DFT-HSE06 run on an O vacancy near the interface of nitrided SiO2 on the polar faces of 4H-SiC, 5.4 Å into the amorphous SiO2 from interface 2, the C face, (000-1), of 4H-SiC against nitrided SiO2, at a site bonded to 2 Si (remark: one site in one model; shallow levels aren't counted; a lower state of another sort isn't counted) finished: stable charge state q at EF = EV (4H-SiC) = 2 e, equilibrium defect charge with EF aligned to the bottom of the conduction band of 4H-SiC = 0.00 e